First-principles data

Hf2VSe4Te2 [P3m1] / r²SCAN+D3(BJ) / mean atomic volume 26 Å³ per atom